crystal, symmetry, theory, imaginary part of the dielectric constant due to interband transitions at 3 eV, imaginary part of the dielectric constant due to interband transitions at 5 eV
CaGaAl, Pnma, r2SCAN, 20, 4.5